Computed values

DFT-PBEsol predicts that Sr₂Ag₂AsPO₈ (Amm2) (under uniaxial strain of +2% in the [010] direction, other dimensions fixed) has a lowest ω_opt(Γ) (< 0 if imaginary) of 36.68 cm-1, a mean electronic dielectric constant ε∞ of 3.642 and a mean long-wavelength refractive index of 1.908. DFT-HSE06 gives the La-Au-Zn compound La₃AuZn₂ (P4/mmm) a lowest ω_opt(Γ) (< 0 if imaginary) of 52.62 cm-1. HSE12 gives the Au-In compound Au₂In (Cmcm) a lowest ω_opt(Γ) (< 0 if imaginary) of -34.12 cm-1. PET-OMat-S (machine-learned potential) gives Li3CeBi2 (P-3m1) (+0.75% biaxial strain in the (10-10) plane) a lowest ω_opt(Γ) (< 0 if imaginary) of 60.39 cm-1.